DFT results

Formula; Space group; System; Method; Remark; Result
HgCd₂S₂Se; P3m1, #156; Mn atom occupying a Cd lattice site (next to 4 S), 1/8 substitution; DFT-HSE06; -; "calculated largest eigenvalue gap in the neighborhood of the Fermi level 0.902 eV; calculated energy gap between occupied and unoccupied states 0.902 eV; maximum site-projected spin moment 4.476 μB"
MgCuAl2; Cmcm; Fe substituting for Cu, 1 in 8; DFT-PBEsol; -; substitution energy 0.34 eV
(100) Ni₄GeSi surface; Pmn2₁, #31; thickness t = 5.6 Å; DFT-PBEsol; -; DOS within ~0.2 eV of EF 0.636 states/eV per atom
TiIrO4; Cmmm; -; DFT-PBEsol; -; atomic volume 10.5 Å³/atom
chalcopyrite CuInSe2; I-42d; (110) surface, 10.2 Å film; PET-OMAD-S (machine-learned potential); -; surface energy σ 0.37 J/m²
InGaSb2; P3m1; (11-20) surface, 4.5 Å film; PBE+D3(BJ); -; ionization potential (IP) 4.90 eV
Cd3ZnS4; P-42m; neutral Zn interstitial, under -0.5% of biaxial strain in the (001) plane, 32-atom cell, from the pure elements; DFT-PBE; doubtful: it includes the strain energy of another functional's geometry; E_f 2.51 eV
TiRuGe₂O₈; Imm2, #44; -; SevenNet-0 (machine-learned potential); -; atomic volume 10.3 Å³/atom